## AgMgAsS4 (I-4)
AM05 results
E_f: -0.35 eV/atom

## strontium platinum oxide (SrPtO3) (P63mc)
HSE06 hybrid DFT results
E_f: -1.51 eV/atom

## ScIrSi3 (I4mm)
PET-OMat-S (machine-learned potential) results
E_f: -0.63 eV/atom

## ScInSe2 (R3m)
r2SCAN meta-GGA results
E_f: -1.36 eV/atom

## Sr4BaS5 (I4/mmm)
SevenNet-l3i5+D3(BJ) (machine-learned potential) results
E_f: -2.27 eV/atom

## Ca3Mg intermetallic (Pm-3m)
DFT (PBEsol) results
E_f: -0.01 eV/atom

## Mg3Pt6CoNi2 intermetallic (C2/m)
MACE-MPA-0 (machine-learned potential) results
E_f: -0.46 eV/atom

## titanium niobium vanadium nitride (Ti2Nb2VN5) (P3m1)
HSE06 hybrid DFT results
remark: doubtful: it includes the strain energy of another functional's geometry
E_f: -1.32 eV/atom

## francium lutetium telluride (FrLuTe2) (P63/mmc)
r2SCAN meta-GGA results
E_f: -1.54 eV/atom

## scandium indium aluminum nitride (Sc4InAlN6) (C2/m)
r2SCAN meta-GGA results
E_f: -1.61 eV/atom

## VOsSb (F-43m)
PET-OMat-S (machine-learned potential) results
E_f: -0.07 eV/atom

## LuNbS4 (C2/c)
SevenNet-l3i5+D3(BJ) (machine-learned potential) results
E_f: -1.39 eV/atom

## calcium lanthanum oxide (Ca3La4O9) (R32)
MACE-MPA-0 (machine-learned potential) results
E_f: -3.25 eV/atom

## AlGaO2Cl2 (Pmm2)
SevenNet-l3i5+D3(BJ) (machine-learned potential) results
E_f: -2.03 eV/atom

## V5RuGa2 intermetallic (P-4m2)
r2SCAN+SOC results
E_f: -0.37 eV/atom

## Mg5S4Se (C2/m)
PET-OMat-S (machine-learned potential) results
E_f: -1.39 eV/atom

## NbTe2IBr (P-1)
r2SCAN+SOC results
remark: doubtful: it includes the strain energy of another functional's geometry
E_f: -0.66 eV/atom

## Ba3PbSbSe2Br (Immm)
PET-OMAD-S (machine-learned potential) results
E_f: -1.42 eV/atom

## Sc3Ru2Cd (P4/mmm)
r2SCAN meta-GGA results
E_f: -0.58 eV/atom

## LaAu4 intermetallic (I4/mmm)
HSE06 hybrid DFT results
E_f: -0.58 eV/atom

## Sn4SiGe3 (R3m)
PET-OMat-S (machine-learned potential) results
E_f: 0.10 eV/atom

## Pt2CuZn intermetallic (P4/mmm)
MACE-MPA-0 (machine-learned potential) results
E_f: -0.38 eV/atom

## CaIn3 intermetallic (Pm-3m)
PET-OMat-S (machine-learned potential) results
E_f: -0.34 eV/atom

## AlPS4 (aluminum thiophosphate) (I-4)
PET-OMAD-S (machine-learned potential) results
E_f: -0.58 eV/atom

## calcium manganese tin germanide (Ca4Mn4Sn3Ge) (I4mm)
MACE-MPA-0 (machine-learned potential) results
remark: not the ground state
E_f: -0.29 eV/atom

## Sc2C (discandium carbide) (Fd-3m)
DFT (PBEsol) results
E_f: -0.50 eV/atom

## silver copper oxide (AgCuO2) (Pmmm)
r2SCAN meta-GGA results
E_f: -0.48 eV/atom

## ZnTiF6 (P-1)
MS1 results
remark: doubtful: it includes the strain energy of another functional's geometry
E_f: -3.00 eV/atom

## NaPS (P21/m)
SCAN results
E_f: -0.71 eV/atom

## IrAl2 intermetallic (Immm)
HSE06 hybrid DFT results
E_f: -0.92 eV/atom

## barium nickel oxide (Ba3NiO4) (I4/mmm)
DFT (PBEsol) results
E_f: -2.16 eV/atom

## ZnSbSe (Pmn21)
DFT-LDA results
E_f: -0.14 eV/atom